a-SiO$_2$ with a surface OH coverage of 4.1 per nm², reaction [C2H3O2]* + Hf(NMe2)4 → NMe2* + [C2H3O2]Hf(NMe2)3 (Hf(NMe2)4 = tetrakis(dimethylamido)hafnium) at a full inhibitor layer of acetic acid (bound by AcOH + OH* → C2H3O2* + H2O; 3.4 per nm²), less one molecule per cell,, 1.45 nm² periodic slab model | r2SCAN+rVV10 (remark: an unconfirmed saddle; one patch of a glass that a learned potential made; the slab has a lower form) | Bader charge of the reacting Si atom at the transition state 3.27 e | Bader charge of the reacting O atom at the transition state -1.32 e | Bader charge of the reacting Hf atom at the transition state 2.49 e | Bader charge of the reacting N atom at the transition state -1.51 e
clean (100)-oriented tungsten surface, one impact of a neutral 8 eV He atom, normal incidence, impact parameters 0.42 Å to top-layer W and 1.76 Å to W at depth 1.5 Å, slab at 0 K, depth measured from the topmost host atom, positive inward | r2SCAN molecular dynamics (remark: one trajectory, not a mean) | projectile depth d(t = 20.2 fs) -1.82 Å | projectile depth d(t = 23.7 fs) -2.35 Å | projectile depth d(t = 27.1 fs) -2.89 Å | projectile depth d(t = 30.6 fs) -3.43 Å | projectile depth d(t = 34 fs) -3.97 Å
bare Al(110) following fluorine adsorption, 8.9 × 10¹⁴ cm⁻² F added, reaction HF(g) → F(surface) + 1/2 H2(g), in-plane supercell area: 0.90 nm2 | rev-vdW-DF2//r2SCAN+rVV10 (remark: r2SCAN+rVV10 missed its lab check; a rebuilt layer, which a real surface needn't reach) | mean differential reaction energy over the range from zero to this coverage -1.84 eV
O_i in a-InGaZnO$_4$, at a site where it rests at charge 0 as a peroxide ion, with O bonded to Ga at 2.05 Å, and O bonded to In at 2.15 Å, In at 2.21 Å, In at 2.65 Å | HISS (remark: a learned potential made the glass; not checked against measurements, and a related check on crystals missed; one site in one model) | E$_c$ − ε(0/2-) 1.22 eV | ε(0/2-) − E$_v$ 2.21 eV
HfCl$_4$/θ-TaN(0001), bare Ta termination, adsorbed as the whole molecule, 1.12 per square nanometre | rev-vdW-DF2 (remark: the same calculation in r2SCAN+rVV10 missed its lab check; partly dissociated, with a bond stretched by over 18%; the surface is metastable, as it has a lower form; at best metastable, as a reacted form is lower in r2SCAN+rVV10) | energy of adsorption, negative when adsorption is favorable -3.24 eV
monoclinic gallium sesquioxide, Te atom occupying an O lattice site ($\mathrm{Te_{O}}$), at the O site with 3 Ga neighbors (average distance 1.91 Å), spin moment 1 μB in the +3 charge state and 0 μB in the +2 charge state | hybrid DFT (HSE06) (remark: one charge is never the lowest (negative U); such energies were too low in their lab check) | E$_{em}$ for electron capture at q = +3 (vertical, if radiative) 1.55 eV | vertical optical transition energy for electron ionization at q = +2 3.76 eV
gas-phase reaction HfCp2Me2 + H2O → HfCpMe2(OH) + CpH | r2SCAN-D4//PBE0-D3(BJ) (remark: not checked against measurements; the barrier from the reactants' complex may be much higher) | single-step enthalpy barrier at 298 K from separated reactants 67.5 kJ mol⁻¹
cubic Pd (palladium) [Fm$\bar{3}$m], C bound to a monovacancy, C adjacent to 5 Pd, including the cost of creating the vacancy, diamond as the carbon source | r2SCAN+rVV10 on rescaled r2SCAN geometries (remark: not checked against measurements; run without spin, though r2SCAN would give the crystal moments; a site further from the vacancy may bind it more) | solution energy without ZPE correction 1.72 eV
CH$_3$C(O)CHC(O)CHO + O → CH$_3$C(O)CHC(O)CO + OH reaction with all species adsorbed on Cu(111) | rev-vdW-DF2 (remark: this method missed its lab check; the barrier may be too low, as DFT didn't follow the whole path) | activation energy E$_a$ (reference: reactants adsorbed separately) 0.97 eV
amorphous InGaZnO_x (In/Ga/Zn molar ratio 2/2/1), O atom (bonded to 1 In and 2 Ga; 2.54 Å from the defect) at interstitial H (charge -1; as H on metal; nearest metals Ga at 1.6 Å, In at 1.9 Å, Ga at 2.7 Å, Zn at 3.1 Å and Ga at 3.2 Å) | DFT (r2SCAN) (remark: not checked against measurements; a learned potential made the glass; usually not the lowest form at this charge; without the cell's charged background, about 0.2 eV higher per unit of positive charge; with the core hole its sign may differ) | initial-state ΔBE(O 1s) vs. the O mean in the defect-free film 0.07 eV | ΔE$_B$(O 1s, initial state) with respect to the same site in the defect-free cell 0.03 eV
elementary step SiI$_4$* + * → SiI$_3$* + I* on NbSi$_2$(10$\bar{1}$2) with Si termination | harmonic transition-state theory on r2SCAN+rVV10//rev-vdW-DF2 (remark: the same calculation in rev-vdW-DF2 missed its lab check on barriers; it probably has a faster way to split) | log10 of the forward rate constant in s⁻¹ at 200 °C 9.4 | log10 of the forward rate constant in s⁻¹ at 300 °C 10.0 | log10 of the forward rate constant in s⁻¹ at 400 °C 10.4 | common logarithm of the rate constant of the back reaction in s⁻¹ per site, at 300 °C and unit coverages -5.3 | log₁₀ of the surface reaction probability per collision from the gas phase at 300 °C -0.2
alpha-Al2O3 [R-3c], Se on O's site, net spin 0 μB at charge +2 and 1 μB at charge +1 | HISS (remark: one charge is never the lowest (negative U); a lower electronic state was found; one vibration describes it poorly; such values missed their lab check) | S (q = +2, from the q = +1 geometry) 60 | energy of the effective phonon mode at charge +2, 1D configuration coordinate for the +2/+1 transition 39 meV | S (q = +1, from the q = +2 geometry) 97 | energy of the effective phonon mode at charge +1, 1D configuration coordinate for the +2/+1 transition 27 meV | spectral width of the emission at T = 0 K (e⁻ capture, initial q = +2) 0.70 eV